Simulation summary

compound & symmetry & system & functional & remark & result \\
\hline
Ti3WO8 & P2/m & - & vdW-DF2 & - & average DOS within approximately ±0.4 eV of the Fermi level 0.483 states/eV per atom \\
TaMo4 & I4/mmm & Mn substituting for Mo (8-fold site), 1 in 20 & r²SCAN & - & average DOS within approximately ±0.4 eV of the Fermi level 0.519 states/eV per atom; degree of spin polarisation around EF 15.63 %; net μ_spin per cell 2.143 μ_B; maximum site-projected spin moment 3.268 μ_B \\
B2 InRh & - & Si replacing In, Si doping level: 6.25% & r²SCAN & - & average DOS within approximately ±0.4 eV of the Fermi level 0.509 states/eV per atom \\
CrTi4Zr2N7 & I4/mmm & vanadium replacing Ti (site 2 of 2), V doping level: 25% & r²SCAN & not the ground state & average DOS within approximately ±0.4 eV of the Fermi level 0.408 states/eV per atom; degree of spin polarisation around EF 12.69 %; net μ_spin per cell 4.183 μ_B; maximum site-projected spin moment 2.569 μ_B \\